Simulation summary

With r2SCAN meta-GGA, we obtain for a Ga atom (bonded to 4 O; 3.95 Å from the defect) at an O vacancy (charge 0; the missing O was bonded to 3 In and 1 Ga; nearest metals In at 1.4 Å, Ga at 2.1 Å, In at 2.3 Å, In at 2.6 Å and Zn at 3.3 Å) in amorphous In-Ga-Zn oxide (In:Ga:Zn = 3:2:1) (remark: such values missed their lab check; a learned potential made the glass; it may ionize in a larger cell) a quadrupole coupling C_Q of ⁷¹Ga of 24.9 MHz and a field-gradient asymmetry η of 0.41.
With ωB97X-D3(BJ), we obtain for gas-phase CH4 activation by RhCl(CO)2 through oxidative addition to yield RhH(CH3)Cl(CO)2 a Hirshfeld charge on the Rh in the first reactant of 0.27 e, a C-H distance (reacting bond in the second reactant) of 1.10 Å, a C-H Mayer bond order (reacting bond in the second reactant) of 1.00 and a Hirshfeld charge on the C in the second reactant of -0.17 e.
Calculations on F on O's site next to interstitial F in bixbyite In2O3 (Ia-3) (charge 0, atom: F with 3 In at 2.16 to 2.37 Å, 1 F at 2.38 Å and 4 O at 2.45 to 2.70 Å, part of the defect) with r²SCAN ΔSCF (remark: such values missed their lab check, which had only other elements) yield a core-level F 1s binding-energy shift (relative to F on O's site at charge +1) of -1.65 eV, an initial-state part of the F 1s shift (relative to F on O's site at charge +1) of -1.86 eV and a final-state (screening) part of the F 1s shift (relative to F on O's site at charge +1) of 0.21 eV.
Calculations on the reaction HCl(g) → Cl(surface) + 1/2 H2(g) on Cl/Cu(100) with 1.0 Cl atoms nm⁻² adsorbed on the originally clean surface (1.01 nm² supercell) with r²SCAN+rVV10 (remark: this method missed its lab check) yield a mean reaction energy (from zero up to this coverage) of -1.52 eV.
With scalar-relativistic ωB97M-V, we obtain for an isolated pair of neutral Co and Ba atoms (lowest electronic state found, relative to the separate atoms) (remark: not checked against measurements) an interaction energy (0.7 Å apart) of 688.0 eV, an interaction energy (0.8 Å apart) of 409.6 eV, an interaction energy (0.9 Å apart) of 243.2 eV, an interaction energy (1 Å apart) of 145.5 eV, an interaction energy (1.1 Å apart) of 88.29 eV and an interaction energy (1.2 Å apart) of 54.07 eV.
With PBE0-D3(BJ)//ωB97X-D3(BJ), we obtain for gaseous GeH4 (name: germane) (remark: not checked against measurements) an adiabatic ionization energy (the cation is rearranged) of 10.22 eV.
Calculations on antipolar o-HfO2 (Pbca) with 6.25% Mg cation substitution compensated by 3.12% vacancies on the O sublattice (zero pressure, one Hf30Mg2O62 SQS) with r2SCAN meta-GGA (remark: not checked against measurements) yield an energy relative to the polar Pca21 phase of -9.4 meV per formula unit.
Calculations on an O vacancy in amorphous In-Zn oxide (In:Zn = 1:1) (162-atom sample no. 6) with HSE06 hybrid DFT (remark: a learned potential made the glass; not checked against measurements) yield a long-range migration barrier from the deepest site (charge +2) of 1.25 eV.
Calculations on an O atom (bonded to 2 In, 1 Ga and 1 Zn; 2.52 Å from the defect) at an O vacancy holding one H (charge -1; as H on metal; the missing O was bonded to 2 In and 2 Zn; nearest metals Zn at 1.5 Å, Zn at 2.1 Å, In at 2.5 Å, In at 2.5 Å and In at 2.9 Å) in amorphous In-Ga-Zn oxide (In:Ga:Zn = 2:1:1) with LAK on r²SCAN geometries (remark: such values missed their lab check; a learned potential made the glass; it may ionize in a larger cell; metals trap two of the electrons, and in HSE06 such forms are almost never as stable as charge +1; includes a lasting rearrangement of the glass) yield a quadrupole coupling C_Q of ¹⁷O of -2.78 MHz.
With r²SCAN on HSE06 geometries, we obtain for a complex of Sn substituting for In and a missing Ga atom in InGaZnO4 (P2/m) (Ga and Zn arranged in rows, spin-1/2 defect of charge -1, on the In site surrounded by 6 O at 2.19 Å on average, symmetry close to C1) a net spin on all the Ga atoms of -0.01 electrons, a net spin on all the In atoms of 0.00 electrons, a net spin on all the O atoms of 0.97 electrons, a net spin on all the Sn atoms of 0.00 electrons and a net spin on all the Zn atoms of 0.04 electrons.
With transition-state theory on rev-vdW-DF2//r²SCAN+rVV10, we obtain for the reaction [C4H10O3Si]H* + MoCl5 → [C4H10O3Si]MoCl4* + HCl at a full inhibitor layer of butyltrihydroxysilane (bound by Si(nBu)(OH)3 + OH* → SiC4H11O3* + H2O; 3.6 per nm²), less one molecule per cell, on a-Al2O3 (7.2 OH/nm²) (surface cell area 1.11 nm², p = 10 Pa) (remark: not checked against measurements; one patch of a glass that a learned potential made; the reference layer relaxed to a lower form; the slab has a lower form; with estimated vibrations) a log10 of the rate constant of the reaction from the adsorbed state in s⁻¹ (400 °C) of 6.7.
With PBE0-D3(BJ), we obtain for the gas-phase reaction V(NEtMe)4 + H2O → V(NEtMe)3(OH) + HNEtMe (remark: not checked against measurements) a reaction enthalpy at 298 K of -27.7 kJ/mol and a reaction entropy at 298 K and 1 bar of 38 J/(mol K).